Relaxed structures from a DFT study of the reaction O-H* + O-SiH2(NHtBu)* → (O)2SiH2* + tBuNH2 (later ligand exchange; following O-H* + SiH2(NHtBu)2 → O-SiH2(NHtBu)* + tBuNH2; the grafted Si is bonded to one O of the surface) on hydroxylated α-Al2O3(0001), with 15.3 bridging OH per nm²

They can include metastable forms and reference structures, such as a clean host or a free molecule. Learned potentials proposed many of the starting structures, and made any amorphous part.

A slab (Al49H21O84Si), relaxed in r2SCAN+rVV10 with the first 35 atoms held:
155
Lattice="12.5758 0 0 -6.2879 10.891 0 0 0 25" pbc="T T F"
Al 0.001 0 6
Al 8.085 1.556 6
Al 3.594 3.112 6
Al -0.897 4.668 6
Al 7.187 6.224 6
Al 2.696 7.78 6
Al -1.796 9.335 6
O 11.002 0.59 6.137
O 1.299 1.069 6.137
O 3.871 1.453 6.137
O 6.511 2.146 6.137
O 9.383 2.625 6.137
O -0.621 3.009 6.137
O 2.019 3.702 6.137
O 4.892 4.181 6.137
O 7.464 4.565 6.137
O -2.472 5.258 6.137
O 0.401 5.737 6.137
O 2.972 6.121 6.137
O 5.612 6.814 6.137
O -4.091 7.293 6.137
O -1.519 7.677 6.137
O 1.121 8.369 6.137
O 3.994 8.848 6.137
O 6.565 9.233 6.137
O -3.37 9.925 6.137
O -0.498 10.404 6.137
O 2.074 10.789 6.137
Al 5.391 1.038 7.002
Al 0.899 2.594 7.002
Al 8.984 4.149 7.002
Al 4.492 5.705 7.002
Al 0.001 7.261 7.002
Al -4.49 8.817 7.002
Al 3.594 10.373 7.002
Al 2.696 0.519 7.282
Al 10.778 2.074 7.279
Al 6.289 3.631 7.282
Al 1.799 5.187 7.28
Al -2.696 6.742 7.28
Al 5.392 8.298 7.281
Al 0.899 9.856 7.281
O 4.277 0.068 8.284
O 6.789 0.559 8.278
O 9.597 0.931 8.277
O -0.214 1.621 8.277
O 2.298 2.118 8.284
O 5.107 2.49 8.282
O 7.867 3.176 8.278
O 10.379 3.67 8.27
O 0.617 4.047 8.282
O 3.375 4.732 8.286
O 5.888 5.224 8.279
O 8.698 5.6 8.276
O -1.114 6.29 8.277
O 1.401 6.783 8.283
O 4.203 7.153 8.28
O 6.973 7.846 8.276
O -3.088 8.341 8.277
O -0.28 8.712 8.284
O 2.475 9.399 8.282
O 4.992 9.893 8.276
O -4.771 10.271 8.275
Al -0.907 4.663 9.138
Al -6.284 10.888 9.146
Al 8.084 1.555 9.153
Al 3.602 3.108 9.16
Al 7.188 6.224 9.156
Al 2.698 7.781 9.153
Al -1.794 9.338 9.155
Al 5.393 1.038 9.62
Al 0.892 2.589 9.608
Al 8.97 4.148 9.612
Al 4.496 5.702 9.611
Al -0.007 7.271 9.606
Al -4.484 8.817 9.608
Al 3.59 10.374 9.61
O -0.634 3.234 10.444
O 5.8 6.714 10.445
O 6.573 9.466 10.448
O 8.361 0.115 10.463
O 11.189 0.477 10.462
O 1.117 0.969 10.466
O 3.874 1.68 10.476
O 6.691 2.035 10.471
O 9.198 2.515 10.456
O 2.206 3.589 10.481
O 4.686 4.08 10.485
O 7.459 4.787 10.461
O -2.292 5.149 10.457
O 0.207 5.644 10.459
O 2.967 6.329 10.481
O 8.302 7.188 10.461
O -1.521 7.9 10.464
O 1.31 8.234 10.492
O 3.808 8.738 10.458
O -3.18 9.815 10.468
O -0.675 10.293 10.471
Al 1.764 5.17 11.307
Al 2.703 0.516 11.391
Al 10.775 2.07 11.38
Al 6.288 3.639 11.42
Al -2.701 6.746 11.391
Al 5.416 8.31 11.354
Al 0.912 9.846 11.397
Al -0.017 0.028 11.718
Al 8.06 1.579 11.723
Al -0.952 4.687 11.705
Al 7.169 6.231 11.735
Al 2.692 7.784 11.736
Al -1.806 9.353 11.728
Al 3.581 3.131 11.751
O 0.593 4.21 12.515
O 8.715 5.762 12.55
O 4.276 7.333 12.543
O 6.94 0.431 12.604
O 9.604 1.094 12.561
O -0.424 1.548 12.619
O 2.449 1.991 12.618
H 0.331 2.16 12.633
O 5.111 2.673 12.606
O 7.657 3.091 12.614
O 10.52 3.552 12.6
O 6.054 5.111 12.608
H 5.162 5.481 12.632
O -1.322 6.207 12.621
O 6.779 7.777 12.602
O -2.943 8.228 12.604
H 7.543 8.377 12.628
O -0.262 8.85 12.57
O 2.287 9.305 12.631
O 5.151 9.781 12.598
O -4.766 10.437 12.562
O -2.21 10.873 12.632
H 4.827 0.601 12.671
H 8.383 3.731 12.68
O 3.182 4.619 12.722
H -0.591 6.845 12.657
H 3.034 9.927 12.657
O 1.725 6.595 12.765
H 2.848 1.702 13.443
H -1.673 3.271 13.434
H 4.445 7.65 13.431
H -2.593 7.941 13.45
H 5.563 9.492 13.416
H 7.305 0.18 13.455
H 9.768 1.352 13.468
H 5.332 3.065 13.455
H 0.666 4.372 13.459
H 8.84 5.937 13.481
H -0.09 9.096 13.479
H -4.598 10.681 13.472
Si 2.577 5.656 13.804
H 3.553 6.313 14.702
H 1.635 4.984 14.755
